GGA-PBEsol run on tetragonal FeScSi in P4/nmm finished: compression modulus = 124 GPa
BEEF-vdW run on tetragonal Ag2AuSiSe4(100) surface in I-42m, 5.8 Å slab (remark: doubtful: it includes the strain energy of another functional's geometry) finished: γ_surf = 0.3 J/m2
GGA-PBEsol run on orthorhombic SnInNi2Co2Sb2 in Pmm2 finished: E_form = -0.2 eV/atom
GGA-PBEsol run on triclinic Ag2Mg13 in P-1, silver-site lithium (Li_Ag), substitution level 1/6 (remark: doubtful) finished: mean density of states in a window of roughly ±0.4 eV centred on E_F = 0.353 states/eV per atom
LDA run on monoclinic AgYCaS3(100) surface in P21/m, 14.6 Å slab finished: EA = 4.8 eV
r²SCAN+SOC run on tetragonal InAg2BaSe4 in I-42m, neutral vacant barium site (Va_Ba), 32-atom simulation cell, with respect to the elemental phases (remark: doubtful: it includes the strain energy of another functional's geometry) finished: E_f = 6.7 eV
r²SCAN+D3(BJ)-ATM run on rhombohedral Ti5C3P2 in R-3m, carbon-site oxygen (O_C) (site 1 of 2), substitution level 1/12 finished: substitutional energy = -3.6 eV
r²SCAN+rVV10 run on cubic NiIrScMg in F-43m, iridium-site gold (Au_Ir), substitution level 1/8 finished: mean density of states in a window of roughly ±0.4 eV centred on E_F = 0.445 states/eV per atom
HSE run on monoclinic tetraboron carbide in Cm, carbon-site gallium (Ga_C) (site 1 of 3), substitution level 1/12 finished: computed largest gap near E_F = 3.066 eV, computed HOMO-LUMO gap = 0.000 eV [experimental value: undoped B4C (R-3m): band gap = 2.09 eV (boron carbide, exact stoichiometry not stated; later revised value)]
r²SCAN run on cubic CoRhMnSi in F-43m finished: mean density of states in a window of roughly ±0.4 eV centred on E_F = 0.246 states/eV per atom, spin polarization around the Fermi energy = 87.15 %, maximum site-projected spin moment = 3.538 Bohr magnetons
r²SCAN run on orthorhombic Al3Au2IrZrHf2 in Amm2, neutral vacant zirconium site (Va_Zr), 36-atom simulation cell, with respect to the elemental phases finished: E_f = 3.7 eV
r²SCAN+SOC run on tetragonal TaZr4C4(100) surface in I4/m, 14.5 Å slab (remark: doubtful: it includes the strain energy of another functional's geometry) finished: γ_surf = 2.4 J/m2